{"compound": "MgSiSb2", "space_group": "R3m", "method": "PBE+D3(BJ)", "electronic density of states near the Fermi level (within about 0.2 eV) [states/eV per atom]": 0.331, "mean Fermi speed [10⁵ m/s]": 3.727}